Calculated properties

Crystal & Symmetry & System & Functional & Remark & Result \\
\hline
OC(O)CFO* → CFO* + CO₂* on Ir(100) & - & - & rev-vdW-DF2 & this method missed its lab check & forward activation barrier from the adsorbed reactant 0.69 eV \\
gaseous PH2Br & - & name: bromophosphine & binary-encounter-Bethe (BEB) theory on G0W0 levels//ωB97X-D3(BJ) & not checked against measurements & electron-impact ionization rate constant (Maxwellian EEDF, Te = 2 eV) 3e-16 m³/s; electron-impact ionization rate constant (Maxwellian EEDF, Te = 3 eV) 2.4e-15 m³/s; electron-impact ionization rate constant (Maxwellian EEDF, Te = 5 eV) 1.5e-14 m³/s; electron-impact ionization rate constant (Maxwellian EEDF, Te = 10 eV) 7.2e-14 m³/s \\
the aqueous cleavage of the Si-Ge bond of SiH2(GeH3)-GeH3 (a cluster model of SiGe) by HF2⁻ & - & 6 further explicit waters, etchant at 1 mol/L, associative path & ωB97M-V/SMD//B3LYP-D4 & this method missed its lab check; rough, as its top isn't a saddle; ωB97M-V's barriers for Ge and SiGe are far above those from measured etch rates & overall free-energy barrier ΔG‡ (25 °C, largest climb from the reactants or any earlier minimum) 86.7 kJ mol⁻¹; log10 of the Eyring rate constant per bond (s⁻¹) at 25 °C and 1 M etchant -2.4; per-bond log_10(k_TST/L mol⁻¹ s⁻¹) at 25 °C in the dilute limit -2.4 \\
a-InGaO (In:Ga = 2:1) & - & Ga atom (neighbours O at 1.80, 1.86, 1.88 and 1.89 Å; nearest metal In at 2.98 Å; 2.52 Å from the defect) at an O vacancy (charge +2; the missing O was bonded to 3 Ga; nearest metals Ga at 2.2 Å, Ga at 2.5 Å, Ga at 2.6 Å, Ga at 2.8 Å and Ga at 3.1 Å) & LAK on r2SCAN geometries & such values missed their lab check; a learned potential made the glass; the structure isn't a minimum in HSE06 & gallium-71 quadrupolar coupling C_Q 22.9 MHz; quadrupolar asymmetry parameter ηQ 0.65 \\
reaction NiCp2* + O* → Ni(Cp)* + cyclo[CH(O)CHCHCHCH]* on Ni(111) & - & - & harmonic transition-state theory on optB88-vdW//rev-vdW-DF2 & the same calculation in rev-vdW-DF2 missed its lab check on barriers; the program warned about an electronic state; the path may rise further; a lower path, on which other bonds change too, may exist; only an estimate, as no saddle converged & log₁₀(k1/s⁻¹), forward step, per site with θ = 1 for each adsorbed reactant, T = 200 °C 9.3; log₁₀(k1/s⁻¹), forward step, per site with θ = 1 for each adsorbed reactant, T = 300 °C 9.8; log₁₀(k1/s⁻¹), forward step, per site with θ = 1 for each adsorbed reactant, T = 400 °C 10.2; log10 of the reverse rate constant in s⁻¹ at 300 °C, per site at unit coverages 4.4 \\
the reaction HCOOH* → HCOO* + H* on Mo(321) precovered with 2.4 (Cp) per nm² & - & 1.67 nm² cell & optB88-vdW//rev-vdW-DF2 & the same calculation in rev-vdW-DF2 missed its lab check on clean surfaces' barriers; the layer has a lower arrangement that the search missed; any barrier to entering the layer is left out & energy of the activated complex relative to the reactant in the gas phase -1.39 eV \\
a-GaZnO (Ga:Zn = 2:1) & - & Ga atom (neighbours O at 1.82, 1.83, 1.84 and 2.05 Å; nearest metal Ga at 3.01 Å; 2.62 Å from the defect) at an O vacancy (charge +2; the missing O was bonded to 2 Ga and 1 Zn; nearest metals Zn at 1.8 Å, Ga at 2.1 Å, Ga at 2.6 Å, Zn at 3.0 Å and Ga at 3.3 Å) & HSE06 on r2SCAN geometries & such values missed their lab check; a learned potential made the glass & gallium-71 quadrupolar coupling C_Q 28.0 MHz; quadrupolar asymmetry parameter ηQ 0.24 \\
barium-doped HfO₂ in the polar Pca2_1 phase, Ba on 6.25% of cation sites with compensating V_O on 3.12% of O sites & - & (111) film at -2% biaxial strain, one quasi-random Hf30Ba2O62 cell, single domain, axis 1 the long one and 3 along the polarization as counted from fluorite & GGA-PBEsol & not checked against measurements & e33 -2.64 C/m2; e31 -1.76 C/m2; e32 -2.65 C/m2; e15 -0.54 C/m2; e24 0.45 C/m2 \\
indium nitride (InN) & - & Ti(In) defect, charge +1, no free-carrier scattering, averaged over directions & PBEsol (partly with r2SCAN force constants) + T-matrix and Boltzmann transport & the same calculation in r2SCAN missed its lab check on dopants that give free carriers; the defect's scattering is probably a little low; from a small supercell, whose images affect the defect strongly; the host's gap nearly or wholly closes in this functional & kL (300 K, defect conc. 1e17 cm⁻³) 112 W m-1 K-1; lattice thermal conductivity κL (300 K, 1e18 defects/cm³) 110 W m-1 K-1; 300 K lattice thermal conductivity at a defect density of 1E19 cm-3 98.8 W m-1 K-1; kph (300 K, defect conc. 1e20 cm⁻³) 64.8 W m-1 K-1; lattice part of the thermal conductivity at 300 K with 1 × 10²¹ defects per cm³ 27.5 W m-1 K-1 \\
F-43m phase of InP with Pb-for-In substitution at 6.25% of the In positions (doping level 1.2×10²¹ cm⁻³) & - & periodic array of neutral dopants, at the undoped r2SCAN+rVV10 lattice, no spin-orbit coupling & TASK on r2SCAN geometries & not checked against measurements; its carriers are neither clearly free nor bound & shift of the valence band maximum on doping, referenced to the host atomic cores -0.008 eV; valence-band-edge spectral weight after doping 99 %; VBM weight on Pb 1.2 %; difference in valence band edge energy between spin channels (minority minus majority) 0.059 eV \\
amorphous In-Ga oxide (In:Ga = 1:2) & - & O atom (neighbours Ga at 1.81 Å (which has 4 O), Ga at 1.87 Å (4 O), In at 2.17 Å (4 O); 2.36 Å from the defect) at interstitial H (charge -1; as H on metal; nearest metals Ga at 1.8 Å, In at 2.0 Å, In at 2.7 Å, Ga at 3.2 Å and In at 3.4 Å) & r2SCAN ΔSCF & not checked against measurements; a learned potential made the glass; usually not the lowest form at this charge; without the cell's charged background, about 0.2 eV higher per unit of positive charge & O 1s core-level binding energy shift relative to the O average in the defect-free film 0.16 eV \\
the aqueous cleavage of the Si-Br bond of SiH2(SiH3)-Br (a cluster model of silicon after a halogen's etch) by F⁻ & - & 3 further explicit waters, etchant at 1 mol/L, associative path & ωB97M-V/SMD//B3LYP-D4 & this method missed its lab check; no saddle was found, so a constrained structure stands in for it & G_rel(TS2) at 25 °C (Si–Br bond rupture, isolated reactants = 0) -34.5 kJ mol⁻¹ \\
aluminum nitride (AlN) & - & nearest-neighbor Zn(Al)–V(N) pair, charge +2 & r²SCAN & - & ⟨q_Bader⟩ over 3 N atoms at 2.4 Å from the defect centre -2.20 e; ⟨q_Bader⟩ over 2 Al atoms at 2.9 Å from the defect centre 2.34 e; Q_Al (Bader, single atom at r = 3.1 Å from the defect centre) 2.38 e; Q_Al (Bader, single atom at r = 3.2 Å from the defect centre) 2.42 e; ⟨q_Bader⟩ over 2 N atoms at 3.3 Å from the defect centre -2.41 e; ⟨q_Bader⟩ over 2 Al atoms at 3.6 Å from the defect centre 2.42 e \\
elementary step WO₂Cl₂* → WOCl₂* + O* on tetragonal WSi₂(112) (Si termination) with N(CH₃)₂ pre-adsorbed at 4.0 per nm² & - & 1.24 nm² cell & harmonic transition-state theory on optB88-vdW//rev-vdW-DF2 & the same calculation in rev-vdW-DF2 missed its lab check on clean surfaces' barriers; the surface itself rearranges; the layer rearranges into a higher form than its reference, and a lower one may exist; any barrier to entering the layer is left out; may be too fast, as any rise to the separated fragments isn't counted & decadic logarithm of the reactive sticking coefficient at 300 °C in the absence of blocking by the layer -0.1 \\
α-Al₂O₃ (0001) (hydroxylated, bridging OH: 15.3 nm⁻²) & - & Ti atom (bonded to 4 O, and to O of the surface) of intact adsorbed Ti(OEt)4, coverage 0.73 per nm² & r2SCAN on r2SCAN+rVV10 geometries & - & ground-state q_Bader(Ti) 2.27 e \\
4H-silicon carbide & P6₃mc, #186 & Cd(Si) defect, 4H polytype, charge 0, spin 1, on the hexagonal site of Si, about Cs symmetry, nucleus: Si with 4 C at 1.85 to 1.89 Å, 1.85 Å from the atom with the most spin, mean of 2 alike & HSE & rough, as it's sensitive to the k-mesh; the isotropic part lacks core polarization & A_iso(²⁹Si) 13.2 MHz; b(²⁹Si) (A∥ = a + 2b) -0.76 MHz \\
bare NiO(100) & - & reaction NiCl2(CO)2* + 2 H* (on O) → Ni vacancy holding 2 H + NiCl2(CO)2(g) at a top Ni atom (originally bonded to 5 O), 1.38 nm² cell & r2SCAN+rVV10 & not checked against measurements; a state may be metastable; another spin state is close in energy; electrons also move or pair & desorption energy of the etching product 2.55 eV \\
single Bi adatom on the Pd(100) surface & - & - & GGA-PBEsol & the same calculation in r2SCAN+rVV10 missed its lab check on metal adatoms & E_ads (vs. isolated atom, negative = bound) -5.251 eV \\
a-GaZnO (Ga:Zn = 5:1) & - & O atom (bonded to 2 Ga and 1 Zn; 2.68 Å from the defect) at an O vacancy holding two H (charge 0; as two H on metals; the missing O was bonded to 3 Ga; nearest metals Ga at 1.7 Å, Ga at 1.9 Å, Ga at 2.3 Å, Ga at 3.3 Å and Ga at 3.4 Å) & r²SCAN & such values missed their lab check; a learned potential made the glass & ¹⁷O NMR quadrupolar coupling parameter C_Q 5.52 MHz; quadrupolar asymmetry parameter ηQ 0.50 \\
diamond (carbon) & - & nearest-neighbor Cᵢ–Hᵢ pair, net spin 1 μB at charge 0 and 0 μB at charge -1 & DD-r2SCAN & such values missed their lab check & ΔE_rel at q = 0, initial geometry q = -1 0.06 eV; mean number of phonons emitted (Huang–Rhys factor) on relaxing in charge state 0 from the charge -1 geometry 0.69; effective vibrational energy ħΩ of the charge 0 state along the 0/-1 configuration coordinate 94 meV; ΔE_rel at q = -1, initial geometry q = 0 0.06 eV; mean number of phonons emitted (Huang–Rhys factor) on relaxing in charge state -1 from the charge 0 geometry 0.68; effective vibrational energy ħΩ of the charge -1 state along the 0/-1 configuration coordinate 93 meV \\
LaCl₃(101̄0) facet & - & reaction La* + 3 Cl* + iPrOH(g) → La vacancy + LaCl2(OiPr)(g) + HCl(g) at a top La atom (originally bonded to 8 Cl), 1.96 nm² cell & RPBE//r2SCAN+rVV10 & r2SCAN+rVV10 missed its lab check on which materials etch & overall reaction energy per atom removed 2.62 eV \\
α-cristobalite SiO2(101) with 4.9 single silanols per nm² & - & band of the bend of CH bonded to two C (the 6th highest in wavenumber of 8 such; one mode per cell) at the reacting site after the step O-H* + SiPh(OMe)3 → O-SiPh(OMe)2* + MeOH, 1.6 nm² cell & r2SCAN+rVV10 & not checked against measurements; the product may have lower forms & out-of-plane IR intensity per cell 0.4 km/mol \\
bare TiN(100) surface & - & ordered monolayer of the phosphonic acid C11H26NO3P (R-PO(OH)2 → RPO3H* + ½ H2, R = 11-aminoundecyl) & BEEF-vdW on rev-vdW-DF2 geometries & not checked against measurements; a small difference, which magnifies errors & reaction energy ΔEr per molecule inserted into the monolayer (from 3.20 to 3.74 molecules/nm², negative if downhill) -3.5 eV; reaction energy ΔEr per molecule inserted into the monolayer (from 3.74 to 4.48 molecules/nm², negative if downhill) -3.6 eV \\
O vacancy with added H and OH near the interface of SiO2 on the polar faces of 4H-SiC & - & 0.9 Å into the amorphous SiO2 from interface 1, the Si face, (0001), of 4H-SiC against SiO2 & HSE & one site in one model & total spin magnetization in charge state -2 0.00 μB \\